Simulation summary

PBEsol gives the Sr<sub>3</sub>Ga<sub>4</sub> (100) surface in Immm (10.7 Å film) a density of states within about 0.2 eV of the Fermi level of 0.803 states/eV per atom.
LDA predicts that the YGa<sub>3</sub>Al<sub>2</sub> (10-10) surface in P-3m1 (3.9 Å film) (remark: doubtful) has a density of states within about 0.2 eV of the Fermi level of 0.405 states/eV per atom.
rVV10 predicts that TaSn2S4Se2 in C2/m has an energy of formation of -0.59 eV per atom.
rMS-RPBEl predicts that Zn substituting for Ti (6-fold site) in Ti3C2Si in P63/mmc (1 in 24) (remark: doubtful: it includes the strain energy of another functional's geometry) has a substitution energy of 5.28 eV.
r²SCAN predicts that a neutral N vacancy (V<sub>N</sub>) (site 6 of 6) in Sc<sub>2</sub>GaAl<sub>3</sub>N<sub>6</sub> in P3m1 (48-atom cell) has a mean outward shift of the defect site's first shell of neighbours of 0.055 Å and a largest shift of a host atom of 0.070 Å.
HISS gives a 2D sheet of HfSSe in C2/m (1 layer) an ionization potential of 6.76 eV.
r²SCAN gives a neutral O vacancy (next to 2 Li and 2 Nb) in Li2TaNbO6 in Pmm2 (40-atom cell, from the pure elements) a defect formation energy of 5.99 eV.
HSE06 gives Y<sub>5</sub>ScN<sub>6</sub> in C2/m a calculated band gap of 1.07 eV.